Calculated properties

At the r2SCAN level, an O atom (bonded to 2 Ga and 1 Zn; 3.03 Å from the defect) at an O vacancy holding one H (charge +1; as H on metal; the missing O was bonded to 2 Ga and 1 Zn; nearest metals Ga at 1.7 Å, Ga at 1.8 Å, Zn at 3.4 Å, Ga at 3.9 Å and In at 3.9 Å) in a-InGaZnO$_{4}$ at a low density of 5.24 g/cm³ (remark: such values missed their lab check; a learned potential made the glass) shows a ¹⁷O C_Q of 4.73 MHz and a η$_{Q}$ of 0.55.